Simulation summary

[r²SCAN+rVV10 on rescaled r²SCAN geometries] RuAl (Pm-3m), He trapped at a vacancy of Ru, He next to 8 Al and 6 Ru (remark: not checked against measurements): binding energy of interstitial He to the vacancy (positive if they attract, without zero-point energy) = 3.14 eV, binding energy of interstitial He to the vacancy (positive if they attract, with zero-point energy from r2SCAN) = 3.16 eV
[PBEsol on rescaled r²SCAN geometries] cubic Rh (Fm-3m), He bound to a monovacancy, He next to 12 Rh (remark: not checked against measurements): binding energy of interstitial He to the vacancy (positive if they attract, without zero-point energy) = 3.62 eV, binding energy of interstitial He to the vacancy (positive if they attract, with zero-point energy from r2SCAN) = 3.64 eV